PtTe (space group P42/mmc), (101) surface, 10.2 Å film by HSE06 hybrid DFT (remark: doubtful: it includes the strain energy of another functional's geometry) → surface energy σ 0.60 J m⁻²
Au5Zn2Al2(001) (space group No. 12), 10.4 Å slab by HSE06 hybrid DFT (remark: doubtful: it includes the strain energy of another functional's geometry) → surface energy σ 0.65 J m⁻²
MgCdHgTe3(010) (space group No. 8), 6.9 Å slab by MACE-MPA-0 (machine-learned potential) → surface energy σ 0.19 J m⁻²
Au3In2Sb(010) (space group No. 63), 7.4 Å slab by r2SCAN meta-GGA → surface energy σ 0.67 J m⁻²
Ta2Ru(101) (space group No. 123), 12.1 Å slab by r2SCAN+SOC → surface energy σ 3.03 J m⁻²
NbRu5Al4(110) (space group No. 123), 6.4 Å slab by DFT (PBEsol) → surface energy σ 2.55 J m⁻²
Ta7Fe6(10-11) (space group No. 166), 12.5 Å slab by EAM (force field) → surface energy σ 2.46 J m⁻²
MgHfPt2Bi2(110) (space group No. 122), 4.6 Å slab by HSE06 hybrid DFT (remark: doubtful: it includes the strain energy of another functional's geometry) → surface energy σ 0.99 J m⁻²
HfZr2Rh3(010) (space group No. 71), 8.7 Å slab by r2SCAN+SOC (remark: doubtful: it includes the strain energy of another functional's geometry) → surface energy σ 2.14 J m⁻²
Hf2TaNbGe2(001) (space group No. 71), 22.0 Å slab by rev-vdW-DF2 (remark: doubtful: it includes the strain energy of another functional's geometry) → surface energy σ 2.07 J m⁻²
VCr5 (space group Cmmm), (010) surface, 12.0 Å film by DFT-LDA (remark: doubtful: it includes the strain energy of another functional's geometry) → surface energy σ 3.81 J m⁻²
Nb2WMo6 (space group C2/m), (100) surface, 12.1 Å film by PET-OMAD-S (machine-learned potential) → surface energy σ 3.21 J m⁻²
Li4CuNCl2(100) (space group No. 71), 9.0 Å slab by SCAN (remark: doubtful: it includes the strain energy of another functional's geometry) → surface energy σ 0.97 J m⁻²
ZrPd2In(110) (space group No. 123), 9.6 Å slab by vdW-DF3-opt2 (remark: doubtful: it includes the strain energy of another functional's geometry) → surface energy σ 1.23 J m⁻²
Nb11Mo(010) (space group No. 65), 20.8 Å slab by r2SCAN meta-GGA → surface energy σ 2.25 J m⁻²
Mg2IrSi2(100) (space group No. 127), 9.3 Å slab by DFT (PBEsol) → surface energy σ 1.68 J m⁻²
Sc2TiNbGe2(001) (space group No. 115), 14.6 Å slab by PET-OMAD-S (machine-learned potential) → surface energy σ 0.93 J m⁻²
La2Fe2Al2C(010) (space group No. 12), 4.2 Å slab by MACE-MPA-0 (machine-learned potential) → surface energy σ 1.11 J m⁻²
Ti2NbIn(110) (space group No. 225), 4.6 Å slab by r2SCAN meta-GGA → surface energy σ 1.79 J m⁻²
YCuOSe(100) (space group No. 129), 7.7 Å slab by SevenNet-0 (machine-learned potential) → surface energy σ 0.77 J m⁻²
IrCu3(100) (space group No. 129), 4.0 Å slab by SG4 (remark: doubtful: it includes the strain energy of another functional's geometry) → surface energy σ 2.36 J m⁻²
RbMo3Se3(0001) (space group No. 176), 11.2 Å slab by DFT-LDA (remark: doubtful: it includes the strain energy of another functional's geometry) → surface energy σ 0.99 J m⁻²
La4RhIn(001) (space group No. 15), 5.6 Å slab by r2SCAN meta-GGA → surface energy σ 0.79 J m⁻²
Ca2MgPAs (space group Cmc21), (010) surface, 7.9 Å film by PET-MAD-S 1.6+D3(BJ) (machine-learned potential) → surface energy σ 1.10 J m⁻²
MgBeZnTe3(11-20) (space group No. 156), 10.6 Å slab by HSE06 hybrid DFT → surface energy σ 0.25 J m⁻²
NbCo3(0001) (space group No. 166), 14.4 Å slab by r2SCAN meta-GGA (remark: doubtful) → surface energy σ 2.08 J m⁻²
CaLaPt4In2(11-20) (space group No. 187), 4.6 Å slab by HSE06 hybrid DFT (remark: doubtful: it includes the strain energy of another functional's geometry) → surface energy σ 1.02 J m⁻²
Ni3S2 (space group R32), (0001) surface, 9.3 Å film by DFT (PBEsol) → surface energy σ 1.55 J m⁻²
RuCo2Al3(110) (space group No. 123), 6.1 Å slab by HSE12 (remark: doubtful: it includes the strain energy of another functional's geometry) → surface energy σ 2.53 J m⁻²
Au5Cu4Ga2 (space group C2/m), (100) surface, 4.3 Å film by r2SCAN meta-GGA (remark: doubtful: it includes the strain energy of another functional's geometry) → surface energy σ 1.17 J m⁻²
SrZnBiSb(100) (space group No. 139), 4.5 Å slab by HISS+SOC (remark: doubtful: it includes the strain energy of another functional's geometry) → surface energy σ 0.43 J m⁻²
V3Cr2Ru(101) (space group No. 123), 8.3 Å slab by r2SCAN meta-GGA → surface energy σ 3.41 J m⁻²